First-principles data

Compound, Symmetry, Case, Theory, Remark, Result
Au10CaPd2, No. 2, "neutral gold-site vacancy (VAu) (14-fold site), simulation box of 26 atoms", r²SCAN, -, average outward movement of the atoms coordinating the defect site -0.027 angstrom; maximum host-atom displacement Δr_max 0.114 angstrom
ZrTaV4, F-43m, "neutral V vacancy, 24-atom cell", r²SCAN, -, average outward movement of the atoms coordinating the defect site -0.150 angstrom; maximum host-atom displacement Δr_max 0.183 angstrom
HfN4Nb2V, No. 156, "neutral nitrogen-site vacancy (v(N)) (next to 3 Hf, 1 N and 3 V), simulation box of 32 atoms", r²SCAN, -, average outward movement of the atoms coordinating the defect site -0.005 angstrom; maximum host-atom displacement Δr_max 0.123 angstrom
Sc5Se4S, I4/m, "neutral Sc vacancy (next to 2 S and 4 Se), 30-atom cell", r²SCAN, -, average outward movement of the atoms coordinating the defect site 0.010 angstrom; maximum host-atom displacement Δr_max 0.108 angstrom
PtS2Se8Sn4, No. 156, "neutral tin on the sulfur site (SnS) (next to 3 Pt), simulation box of 45 atoms", r²SCAN+rVV10, -, average outward movement of the atoms coordinating the defect site 0.012 angstrom; maximum host-atom displacement Δr_max 0.180 angstrom
CoAl2F9, P-3m1, "neutral F vacancy (next to 1 Al and 1 Co), 36-atom cell", r²SCAN, -, average outward movement of the atoms coordinating the defect site 0.167 angstrom; maximum host-atom displacement Δr_max 0.401 angstrom
ordered ZnS0.625Se0.125Te0.25, No. 156, "neutral sulfur-site vacancy (VS) (site 5 of 5), simulation box of 64 atoms", HSE, -, average outward movement of the atoms coordinating the defect site -0.197 angstrom; maximum host-atom displacement Δr_max 0.751 angstrom
Ru5Si3, No. 193, "neutral ruthenium on the silicon site (RuSi), simulation box of 32 atoms", r²SCAN, -, average outward movement of the atoms coordinating the defect site 0.178 angstrom; maximum host-atom displacement Δr_max 1.197 angstrom
Pb3S2Se, No. 123, "neutral selenium-site vacancy (VSe), simulation box of 24 atoms", r²SCAN, -, average outward movement of the atoms coordinating the defect site -0.071 angstrom; maximum host-atom displacement Δr_max 0.436 angstrom
Fe4TaZn, No. 216, "neutral tantalum-site vacancy (VTa), simulation box of 24 atoms", r²SCAN, -, average outward movement of the atoms coordinating the defect site -0.009 angstrom; maximum host-atom displacement Δr_max 0.067 angstrom
La2Pt2Y, No. 127, "neutral platinum-site vacancy (VPt), simulation box of 30 atoms", r²SCAN, -, average outward movement of the atoms coordinating the defect site 0.055 angstrom; maximum host-atom displacement Δr_max 0.095 angstrom
La4PtPd3, Pmm2, "neutral La vacancy (next to 3 Pd and 4 Pt), 32-atom cell", r²SCAN, -, average outward movement of the atoms coordinating the defect site 0.145 angstrom; maximum host-atom displacement Δr_max 0.279 angstrom
Cu11NiPt4, No. 69, "neutral platinum on the copper site (PtCu) (site 5 of 5), simulation box of 32 atoms", r²SCAN, -, average outward movement of the atoms coordinating the defect site 0.039 angstrom; maximum host-atom displacement Δr_max 0.080 angstrom
Ge2Si3Sn2, No. 8, "neutral silicon-site vacancy (VSi) (site 6 of 6), simulation box of 42 atoms", r²SCAN, doubtful: a label or description may not fit the structure that was computed, average outward movement of the atoms coordinating the defect site -0.561 angstrom
LiS2Y, No. 141, "neutral yttrium-site vacancy (VY), simulation box of 32 atoms", r²SCAN, -, average outward movement of the atoms coordinating the defect site -0.002 angstrom; maximum host-atom displacement Δr_max 0.286 angstrom
Bi5Sr8Zn, No. 82, "neutral bismuth-site vacancy (VBi) (site 1 of 2), simulation box of 28 atoms", r²SCAN, -, average outward movement of the atoms coordinating the defect site 0.184 angstrom; maximum host-atom displacement Δr_max 0.270 angstrom
Pd12Ti3Y, No. 123, "neutral titanium-site vacancy (VTi) (site 2 of 2), simulation box of 32 atoms", r²SCAN, -, average outward movement of the atoms coordinating the defect site -0.010 angstrom; maximum host-atom displacement Δr_max 0.183 angstrom
HfO8Sn3, No. 71, "neutral oxygen-site vacancy (VO) (site 2 of 3), simulation box of 24 atoms", GGA-PBEsol, -, average outward movement of the atoms coordinating the defect site -0.042 angstrom; maximum host-atom displacement Δr_max 0.461 angstrom
Fe2MnNi5Pd4, No. 99, "neutral nickel on the iron site (NiFe) (next to 4 Ni and 8 Pd), simulation box of 48 atoms", GGA-PBEsol, -, average outward movement of the atoms coordinating the defect site 0.000 angstrom; maximum host-atom displacement Δr_max 0.016 angstrom
Fe5NiPdPt, No. 25, "neutral palladium-site vacancy (VPd), simulation box of 32 atoms", r²SCAN, -, average outward movement of the atoms coordinating the defect site -0.053 angstrom; maximum host-atom displacement Δr_max 0.087 angstrom
Ga5As3Sb2, I-4m2, "neutral Ga-on-As antisite (site 1 of 2), 30-atom cell", r²SCAN, -, average outward movement of the atoms coordinating the defect site -0.028 angstrom; maximum host-atom displacement Δr_max 0.085 angstrom
Nb2W2S5Se3, Cm, "neutral S vacancy (site 5 of 5), 24-atom cell", r²SCAN+rVV10, -, average outward movement of the atoms coordinating the defect site 0.184 angstrom; maximum host-atom displacement Δr_max 0.422 angstrom
N2SSc4Sn, No. 187, "neutral nitrogen on the sulfur site (NS), simulation box of 32 atoms", r²SCAN, -, average outward movement of the atoms coordinating the defect site -0.190 angstrom; maximum host-atom displacement Δr_max 0.190 angstrom
BaPt2As2, I4/mmm, "neutral As vacancy (4-fold site), 30-atom cell", r²SCAN, -, average outward movement of the atoms coordinating the defect site 0.117 angstrom; maximum host-atom displacement Δr_max 0.125 angstrom
Cu4In3GaO8, P2/m, "neutral O vacancy (site 2 of 4), 32-atom cell", r²SCAN, doubtful: the result may have an error that comes from the set-up or the analysis, average outward movement of the atoms coordinating the defect site -0.264 angstrom
B2Ca3Pt6Si, No. 12, "neutral calcium-site vacancy (VCa) (16-fold site), simulation box of 36 atoms", r²SCAN, -, average outward movement of the atoms coordinating the defect site -0.032 angstrom; maximum host-atom displacement Δr_max 0.369 angstrom
ScHfPt6, P4/mmm, "neutral Hf-on-Sc antisite, 32-atom cell", r²SCAN, -, average outward movement of the atoms coordinating the defect site -0.005 angstrom; maximum host-atom displacement Δr_max 0.013 angstrom
SrSiV2O8, P-3, "neutral O vacancy (3-fold site), 36-atom cell", r²SCAN, -, average outward movement of the atoms coordinating the defect site -0.122 angstrom; maximum host-atom displacement Δr_max 1.316 angstrom
Mg3Pt12Ge, P4/mmm, "neutral Ge-on-Pt antisite (site 2 of 5), 32-atom cell", r²SCAN, -, average outward movement of the atoms coordinating the defect site -0.040 angstrom; maximum host-atom displacement Δr_max 0.074 angstrom
AuBa2Zn3, No. 69, "neutral gold-site vacancy (VAu), simulation box of 36 atoms", r²SCAN, -, average outward movement of the atoms coordinating the defect site 0.193 angstrom; maximum host-atom displacement Δr_max 0.202 angstrom
Ca2AlO4, I4/mmm, "neutral Al vacancy, 35-atom cell", r²SCAN, -, average outward movement of the atoms coordinating the defect site 0.201 angstrom; maximum host-atom displacement Δr_max 0.592 angstrom
GaRu4Ti5, No. 123, "neutral ruthenium-site vacancy (VRu) (site 1 of 2), simulation box of 40 atoms", r²SCAN, -, average outward movement of the atoms coordinating the defect site -0.067 angstrom; maximum host-atom displacement Δr_max 0.070 angstrom